Computed values

gas-phase dissociative ionization e⁻ + HfCl2(OMe) → HfCl(OMe)⁺ + Cl + 2 e⁻; CCSD(T)//ωB97X-D3(BJ) (remark: not checked against measurements); thermochemical threshold Eth(0 K): 11.99 eV
β-Si3N4 (P63/m), Ge on Si's site next to O on N's site, charge 0, spin 1/2, on the N site with 3 Si at a mean 1.73 Å, about Cs symmetry, nucleus: N with 3 Si at 1.74 Å, 3.76 Å from the atom with the most spin; DD-PBE0 on HSE06 geometries (remark: this charge is never the stable one); ¹⁴N isotropic hyperfine coupling constant: 1.34 MHz; ¹⁴N anisotropic hyperfine constant b (A∥ = a + 2b): 0.71 MHz; ¹⁴N quadrupole coupling constant e²qQ/h: -2.39 MHz; Voronoi spin population of the atom: 0.021 electrons
layered hexagonal GaN alloyed with La (16.7% of the cation sublattice), flat layers imposed, epitaxially strained to the (0001) plane of the wurtzite phase at -1% biaxial strain, single Ga₄₀La₈N₄₈ SQS; r²SCAN+rVV10; effective number of nearest neighbors of Ga: 3.3; mean bond length at Ga sites: 1.893 Å; effective number of nearest neighbors of La: 3.8; mean bond length at La sites: 2.343 Å; effective number of nearest neighbors of N: 2.8; mean bond length at N sites: 1.897 Å
a free-standing (10-11) film of 3 cation layers cut from hexagonal (P-3m1) La2O3, indexed on a 3.9 × 3.9 × 6.1 Å cell, bare; LDA on r²SCAN+rVV10 geometries (remark: not checked against measurements; the film left that phase as it relaxed, and what it became depends on the search); surface excess energy per unit area relative to the parent crystal, averaged over both sides: 1.238 J/m^2; energy relative to the bulk hexagonal (P-3m1) phase: 704.5 meV per cation; absolute difference in E_vac between the top and bottom surfaces: 0.74 eV
CoTe2 (P-3m1); PBEsol (remark: without dispersion, so weakly bound layers or chains may lie too far apart); unit cell dimension a: 3.732 Å; unit-cell parameter c: 5.374 Å [experiment: a = 3.792, c = 5.414 Å (CdI2 type, nominal composition)]
electron-impact ion-pair formation from gas-phase CBr₃I giving CBr₃⁺ and I⁻; CCSD(T)//ωB97X-D3(BJ) (remark: not checked against measurements); thermochemical threshold Eth(0 K): 6.54 eV
5-layer stack of BN in Ab Ca Ab Ba Ab stacking, sites labeled bottom to top, uppercase for anions and lowercase for cations; rev-vdW-DF2 with spin-orbit coupling (remark: not checked against measurements); M-valley conduction band edge Ec relative to the vacuum level on the upper side: -1.798 eV; contribution of layer 1 from the bottom to the conduction band minimum: 2 %; contribution of layer 2 from the bottom to the conduction band minimum: 11 %; contribution of layer 3 from the bottom to the conduction band minimum: 32 %; contribution of layer 4 from the bottom to the conduction band minimum: 42 %; contribution of layer 5 from the bottom to the conduction band minimum: 13 %
zinc-blende InAs (F-43m), O on As's site, charge +1, no free-carrier scattering, 1e20 defects/cm³; HSE06 (partly with r²SCAN force constants) + T-matrix and Boltzmann transport (remark: the same calculation in r2SCAN missed its lab check on dopants that give free carriers); ⟨τph-def⁻¹⟩ at 0.5 THz (mass difference only): 0.014 ns⁻¹; ⟨τph-def⁻¹⟩ at 1 THz (mass difference only): 0.28 ns⁻¹; ⟨τph-def⁻¹⟩ at 1.5 THz (mass difference only): 2.8 ns⁻¹; ⟨τph-def⁻¹⟩ at 2 THz (mass difference only): 8.7 ns⁻¹
Gd-doped wurtzite Ga₀.₇₅Sc₀.₂₅N with Gd on 16.7% of cation sites, zero pressure, one Ga₂₈Sc₁₂Gd₈N₄₈ SQS; PBEsol (remark: not checked against measurements); piezoelectrically stiffened longitudinal sound velocity along the c axis: 6.05 km/s
antimony cluster (n = 4) on a bare AlN(10-10) substrate, no reaction with the surface; PBEsol (remark: the same calculation in r2SCAN+rVV10 missed its lab check); energy of the heaped or upright form less the flat-lying form: 1.31 eV
RbAu4In2 (I4/mcm), r2SCAN structure; r²SCAN+SOC + Boltzmann transport with a constant relaxation time (remark: the same calculation in r2SCAN missed its lab check on Hall coefficients for a constant mean free path; the mean Hall coefficient's sign depends on the scattering that is assumed; so anisotropic that a polycrystal's value can lie far from the mean); ordinary RH (B ∥ a, B → 0, 295 K): -2.11 ×10⁻¹⁰ m³/C; weak-field ordinary Hall constant at 295 K for a c-axis field (positive if hole-like): 9.54 ×10⁻¹⁰ m³/C; orientation-averaged normal Hall coefficient at 295 K (low field, negative for n-type conduction): 1.77 ×10⁻¹⁰ m³/C
the reaction WOI3* → WOI2* + I* on Si-terminated tetragonal WSi2(112); RPBE//rev-vdW-DF2 (remark: this method puts whole depositions too far uphill; the surface itself rearranges); reaction energy for separately adsorbed reactants and products: -0.88 eV
bare TiN (100) substrate, surface Ti atom (bonded to H and 5 N; 0.1 Å below the adsorbate-free surface's top heavy atom) beside intact adsorbed SiH(NMe2)3, adsorbed at a surface density of 0.86 × 10¹⁴ per cm²; RPBE ΔSCF on r²SCAN+rVV10 geometries (remark: its lab check passed, but had no case like this); Ti 2p3/2 CLS relative to the substrate component: 0.00 eV
fluorinated monoclinic HfO₂(-111) surface at a F coverage of 18.3 nm⁻², reaction Hf* + 4 F* + 2 CH3CN(g) → Hf vacancy + HfF4(CH3CN)2(g) at a top Hf atom (originally bonded to already come out onto the surface, 6.3 Å from its site, and has 6 F), 1.31 nm² cell of a rebuilt version of the surface; RPBE//r²SCAN+rVV10 (remark: not checked against measurements; the surface has many rebuilt forms, and lower ones may exist; the surface is metastable, as it has a lower form); overall reaction energy per atom removed: 0.36 eV
gas-phase reaction Os(CO)4 → Os(CO)3 + CO; ωB97M(2)//PBE0-D3(BJ) (remark: this method missed its lab check); bond dissociation energy at 298 K (as an enthalpy): 200.9 kJ/mol
amorphous In-Ga-Zn oxide (In:Ga:Zn = 1:3:2), O atom (neighbours Ga at 1.80 Å (which has 4 O), Ga at 1.83 Å (4 O), Ga at 2.01 Å (5 O); 2.87 Å from the defect) at an O vacancy holding two H (charge 0; as two H on metals; the missing O was bonded to 2 Ga and 1 Zn; nearest metals Ga at 1.9 Å, Ga at 2.0 Å, Zn at 2.2 Å, Ga at 3.1 Å and Ga at 3.2 Å); LAK on r²SCAN geometries (remark: such values missed their lab check; a learned potential made the glass); ¹⁷O C_Q: 4.56 MHz; quadrupolar asymmetry parameter ηQ: 0.21